At the r²SCAN level, Ce₆YTh in I4mm, No. 107 (no spin) shows an incompressibility of 36 GPa.
According to HSE06, PdBrCl in P21/c has a computed min. direct gap of 2.40 eV.
At the r²SCAN+rVV10 level, CsV₂F₆ in Imma, No. 74 shows a theoretical density of 4.10 g/cm^3, an atomization energy per atom of 5.06 eV atom⁻¹ and a N(EF) of 0.21 per eV per atom.
According to r²SCAN+rVV10, MgIn2Te4 in I-4 has a theoretical density of 5.15 g/cm^3, a decomposition energy ΔEd (compound minus competing phases) of -11 meV per atom and an atomization energy per atom of 3.05 eV atom⁻¹. In the lab, MgIn2Te4 (β-Cu2HgI4 type, I-42m) shows a density of 5.39 g/cm³.
According to r²SCAN, Fe2AsSe3 in Pm has a magnetic moment per atom of 0.00 Bohr magnetons per atom.
At the r²SCAN level, Sr₂ZrReO₆ in I4/m, No. 87 shows a magnetic moment per atom of 0.00 Bohr magnetons per atom.
According to PBEsol+DMFT at 600 K, inverse spinel copper ferrite in Imma, No. 74 (double counting: following, kelvin: 600) has a DMFT magnetic-ion character of the band-edge states (lesser of the two edge values, 0 if there is no gap or a broad band defines it) of 6 %.
At the r²SCAN+U level, Bi₂NiFeO₆ in P4mm, No. 99 shows an average volume per atom of 12.2 Å³/atom.
According to a fit to the RPA's screening (on r²SCAN's bands), LiBePO4 in I-4 has a screening parameter μ of 1.46 Å⁻¹.
At the r²SCAN level, ZrPd3Cd2 in P-3m1 shows an incompressibility of 132 GPa.
According to r²SCAN, Cr2BeB3 in P63/mmc has an incompressibility of 258 GPa.
According to PBE, Y₅Bi₃Br₆ in P31m, No. 157 has a magnetic moment per atom of 0.00 Bohr magnetons per atom.